Computed values

crystal  space group  system  method  remark  result
β-Si3N4  P63/m  Al on Si's site next to Si on N's site, charge +1, spin 1/2, on the N site with 3 Si at a mean 1.73 Å, about C1 symmetry, nucleus: Si with 3 N at 1.71 to 1.73 Å and 1 Si at 2.21 Å, 2.21 Å from the atom with the most spin  DD-PBE0 on HSE06 geometries  this charge is never the stable one; the isotropic part lacks core polarization  ²⁹Si Fermi contact term -23.7 MHz; axial component b of the ²⁹Si hyperfine tensor (A∥ = a + 2b) -4.57 MHz
adsorbate-free Co (0001) facet  -  C atom (in C6H6N; bonded to H and 2 C, and to Co of the surface; one of 2 alike) of the adsorbed product of the step aniline → NHPh* + H* (aniline dissociates at a bond to H), at a coverage of 1.19/nm²  PBEsol ΔSCF on r2SCAN+rVV10 geometries  not checked against measurements; the product may have lower forms  core-level C 1s binding-energy shift (relative to C bonded to H and 2 C in gaseous aniline, C-C 1.39 to 1.40 Å, after adding the adsorbate-free surface's work function) -0.45 eV
anatase TiO2  I41/amd  vacancy of Ti, net spin 1 μB at charge -1 and 0 μB at charge -2, in a metastable form at charge -2  r2SCAN + one-dimensional multiphonon theory with HSE06 coupling  one charge is never the lowest (negative U); the host also self-traps holes; from an extrapolated curve; other routes probably dominate; such values missed their lab check badly, and real capture can be far faster  direct nonradiative multiphonon hole capture cross section at T = 300 K, initial charge state -2 5.1e-15 cm²
adsorbate-free RuAl(110)  -  ordered monolayer of the phosphonic acid C11H25O4P (R-PO(OH)2 → RPO3H* + ½ H2, R = 11-hydroxyundecyl), 3.19 molecules per square nanometre, with 2 in the computational cell  rev-vdW-DF2  this kind of calculation missed its lab check; r2SCAN+rVV10's magnetism here may be an artefact  monolayer height, measured from the uncoated surface's highest atom to the molecules' highest atom with H omitted 11.2 Å
zinc-blende GaP  F-43m  Te on P's site next to interstitial H, charge +1, spin 1/2, about Cs symmetry, nucleus: Ga with 4 P at 2.34 to 2.38 Å and 1 H at 2.56 Å, 3.92 Å from the atom with the most spin, mean of 2 alike  PBEsol on HSE06 geometries  this charge is never the stable one  net unpaired spin inside the atomic Voronoi polyhedron 0.031 electrons
bare NiSi(010), in the setting Pnma, whose b is the shortest axis  -  recoil ejection of Ni from the surface, kick along the outward normal to the Ni atom, which has 3 Ni-Ni and 4 Ni-Si bonds to the surface and lies 0.03 Å below the highest atom, 1.13 nm² cell at 0 K, one trajectory after a recoil of 7.637 eV  r2SCAN molecular dynamics  -  local moment μ_Ni (within atomic spheres, t = 10.31 fs) 0.00 μB; local moment μ_Ni (within atomic spheres, t = 22.11 fs) 0.00 μB; local moment μ_Ni (within atomic spheres, t = 35.45 fs) 1.03 μB; local moment μ_Ni (within atomic spheres, t = 47.94 fs) 1.13 μB; local moment μ_Ni (within atomic spheres, t = 65.15 fs) 1.25 μB; local moment μ_Ni (within atomic spheres, t = 86.06 fs) 1.42 μB
MgZnO2 (space group 26, Pmc2₁) with an Nb concentration of 6.6×10²⁰ cm⁻³ on Mg sites (3.12% of them)  -  ordered alloy, periodically repeated neutral dopants, lattice constants fixed at the undoped r2SCAN values, no SOC  TASK on r2SCAN geometries  the same calculation in HSE06 missed its lab check  EF − EV 4.384 eV; absorption-edge blueshift 0.611 eV; electron effective mass from the plasma frequency 0.463 m0; ħω_p 1.40 eV
perovskite-type SrTiO3 in which bismuth replaces 4 of the strontium atoms and scandium replaces 4 of the titanium atoms in 8 formula units  -  one SQS cell, zero stress, Cc symmetry  DD-PBE0 on r2SCAN+rVV10 geometries  not checked against measurements  calculated Eg 4.39 eV
NbC  Fm-3m  F trapped at a vacancy of C, F next to 6 Nb and 12 C, including the vacancy's formation, F taken from HF with release of H2, removed C referred to the pure element  PBEsol on rescaled r2SCAN geometries  not checked against measurements; the defect's cell may have distorted, which slightly raises its energy  energy of solution ΔE_sol (ZPE not included) 0.67 eV; ΔE_sol (with r2SCAN ZPE correction) 0.59 eV
Si2N2O  Cmc21  B migration by the interstitial mechanism, path: the lowest for long-range travel along one line, charge +3  DFT (r2SCAN)  a rival form or path lies close; it may have changed its form; not checked against measurements  hopping barrier for (001) biaxial strain of +2% 1.250 eV
cubic GaAs  -  N-Ga pair (N_As–Ga_As), defect charge -1, electron spin 1/2, point symmetry ~C1  r2SCAN on HSE06 geometries  -  summed spin population Σρ(As) 0.40 electrons; summed spin population Σρ(Ga) 0.60 electrons; summed spin population Σρ(N) 0.00 electrons
hexafluoroacetylacetone (enol) adsorbed on bare wurtzite ZnO(10-10)  -  adsorbed as the whole molecule, 0.75 per square nanometre  r2SCAN+rVV10  at best metastable, as a reacted form is lower in r2SCAN+rVV10  net Bader charge of the adsorbate -0.20 e; adsorption-induced change in vacuum level, ΔE_vac 0.47 eV
Re–Tl pair (neutral atoms, isolated)  -  ΔE = E_pair − ΣE_atom, lowest electronic state identified  scalar-relativistic PBE0  not checked against measurements; lacks spin-orbit coupling, which matters here  E_int at R = 2 Å 4.286 eV; E_int at R = 2.2 Å 1.100 eV; E_int at R = 2.4 Å -0.370 eV; E_int at R = 2.6 Å -0.985 eV
bimolecular surface reaction of Al(CH3)3Cl and NiCl adsorbates to Al(CH3)2Cl and Ni(CH3)Cl adsorbates on the (111) face of nickel  -  -  r2SCAN+rVV10//rev-vdW-DF2  the same calculation in rev-vdW-DF2 missed its lab check; a bond is so stretched that an adsorbate may be little more than its pieces; the path may rise further; the path may not begin at the reactant's pose; only an estimate, as no saddle converged; the top lies below the separated reactants or products  activation barrier from reactants adsorbed at infinite separation -0.01 eV
monoclinic HfO2  -  Y-C pair (Y_Hf–C_O), charge +2, spin 1/2, on the O site with 3 Hf at a mean 2.08 Å, about C1 symmetry, nucleus: Hf with 7 O at 2.09 to 2.20 Å, 2.92 Å from the atom with the most spin  r2SCAN on HSE06 geometries  -  net unpaired spin inside the atomic Voronoi polyhedron 0.011 electrons
the reaction AlH2(Cp)* → AlH2* + (Cp)* on Al-terminated Ni2Al3(10-11)  -  -  optB88-vdW//rev-vdW-DF2  the same calculation in rev-vdW-DF2 missed its lab check; an earlier saddle may be higher; no saddle was found on the path  maximum energy along the proposed reaction path, relative to the gas-phase reactant -2.11 eV